DFT results

| compound | space group | system | method | remark | surface energy per unit area [J/m²] |
|---|---|---|---|---|---|
| Y2GdN3 | #164 | (11-20)-oriented surface, 5.2 Å thin film | SevenNet-l3i5+D3(BJ) (machine-learned potential) | - | 2.60 |
| NiPtCo | #107 | (110)-oriented surface, 5.6 Å thin film | DFT (PBEsol) | - | 2.54 |
| L11 AgSbTe2 | - | (11-20)-oriented surface, 6.5 Å thin film | revPBE+D3(BJ) | - | 0.83 |
| Pd2GeSi | Pmn21 | (100) surface, 7.0 Å film | SevenNet-l3i5 (machine-learned potential) | - | 0.94 |
| AlCuRhNi | #25 | (110)-oriented surface, 8.6 Å thin film | DFT (PBEsol) | - | 1.63 |
| B2 RuZr | - | (110)-oriented surface, 13.7 Å thin film | DFT-LDA | doubtful: it includes the strain energy of another functional's geometry | 2.43 |
| cristobalite-type GeO2 | #92 | (001)-oriented surface, 10.8 Å thin film | DFT (PBEsol) | - | 1.54 |
| Fe4Co | I4/mmm | (001) surface, 21.4 Å film | DFT (PBE) | - | 2.62 |